First-principles data

r2SCAN meta-GGA predicts that interstitial F paired with Hf at the Si position in quartz (SiO₂) [P3₂21, #154] (net spin 0 μB at charge +1 and 1 μB at charge 0, in a metastable form at charge 0) (remark: it has rearranged away from the named sites; the same atoms are lower as another defect; one vibration describes it poorly; one charge would lose its carrier to a band; such values missed their lab check) has a ħΩ (charge +1, +1/0 configuration coordinate) of 25 meV and a ħΩ (charge 0, +1/0 configuration coordinate) of 26 meV.

LAK on r²SCAN geometries gives a Zn atom (bonded to 5 O; 3.78 Å from the defect) at an O vacancy (charge +2; the missing O was bonded to 2 Ga and 1 Zn; nearest metals Ga at 1.8 Å, Zn at 1.9 Å, Ga at 2.7 Å, In at 3.1 Å and Zn at 3.1 Å) in amorphous oxide with a metal composition of In:Ga:Zn = 1:3:6 (remark: such values missed their lab check; a learned potential made the glass) an electric quadrupole interaction constant C_Q(⁶⁷Zn) of 6.0 MHz.

ωB97M-V/SMD//B3LYP-D4 predicts that Ge-O bond breaking by F⁻(aq) in GeO₂ modeled as a Ge(OGeH₃)₂(OH)-OGeH₃ cluster (3 further explicit waters, etchant at 1 mol/L, associative path) (remark: this method missed its lab check) has a ΔE(TS3, Ge–O cleavage) relative to isolated reactants of -4.5 kJ mol⁻¹ and an electronic energy ΔE of the product complex referenced to the free reactants of -59.4 kJ mol⁻¹.

HSE06 ΔSCF on r²SCAN+rVV10 geometries predicts that a C atom (bonded to H, N and 2 C; C-N 1.48 Å, C-C 1.53 to 1.54 Å) of intact adsorbed SiH3(NiPr2) on hydroxylated m-ZrO₂(1̄11) slab with 4.5 bridge-bonded OH per nm² of surface (coverage 0.75 per nm²) (remark: its lab check passed, but had no case like this; a bond of the surface opens) has a C 1s BE (vs. E_vac of the adsorbate-free surface, one-point calibration to experiment) of 289.95 eV.